When Au₃Na₂KP₂ in R3̄m, No. 166 is calculated with DFT-HSE06, the calculated widest gap near the Fermi level is 0.808 eV and the calculated gap between filled and empty levels is 0.808 eV.

We ran DFT-HSE06 on CuPd₂La₂ in Immm, No. 71 (remark: doubtful: it includes the strain energy of another functional's geometry) and found that its energy of formation is -0.71 eV/atom.

When Si2Te2I in P-1 is calculated with rVV10, the lowest optical phonon at the zone centre (negative if imaginary) is 27.35 cm⁻¹.

We ran r²SCAN+SOC on the (001) surface of ZrCoSi in Pnma (7.0 Å film) (remark: doubtful: it includes the strain energy of another functional's geometry) and found that its surface energy is 2.67 J/m2.